GGA-PBEsol predicts that a (112̄0)-oriented hexagonal TiMnSb surface (space group P6₃/mmc) (t_film = 4.5 Å) (remark: doubtful) has a near-Fermi-level density of states (DOS, window half-width ≈ 0.2 eV) of 0.866 states/eV per atom, a spin polarization P close to the Fermi level of -21.32 % and a maximum spin magnetic moment on a single atom of 3.030 Bohr magnetons.

N12 predicts that monoclinic ZrNiZn₃ (space group P2₁/m) has a near-Fermi-level density of states (DOS, window half-width ≈ 0.2 eV) of 0.605 states/eV per atom.

HSE predicts that a (110)-oriented monoclinic Ca₂Bi₃ surface (space group C2/m) (t_film = 12.0 Å) has a near-Fermi-level density of states (DOS, window half-width ≈ 0.2 eV) of 0.389 states/eV per atom.

r²SCAN predicts that a (101̄0)-oriented trigonal Pd₂NiSb₆ surface (space group P3̄1m) (t_film = 5.7 Å) (remark: doubtful) has a near-Fermi-level density of states (DOS, window half-width ≈ 0.2 eV) of 0.463 states/eV per atom.